DFT results

Calculations on Br7 Cl1 Nb2 (space group Cm, No. 8) with PBE+D3(BJ) yield an average nearest-neighbor distance for chlorine atoms of 2.558 angstrom and an average nearest-neighbor distance for bromine atoms of 2.530 angstrom.
With PBE+D3(BJ), we obtain for Br3 Cl1 Ti1 (space group P2, No. 3) an average nearest-neighbor distance for chlorine atoms of 2.370 angstrom and an average nearest-neighbor distance for bromine atoms of 2.404 angstrom.